orthorhombic OsC₂O₂I₂ (#61) by the study of doping limits (r²SCAN+rVV10, against HSE06's band edges) → p-type Fermi level limit above Ev -1.39 eV